First-principles data

compound & space group & system & functional & substitution energy [eV] \\
\hline
Hf$_6$NiTe$_2$ & No. 157 & Se substituting for Te (Se$_{Te}$), substituted fraction x = 1/6 & MACE-MPA-0 (machine-learned potential) & -0.50 \\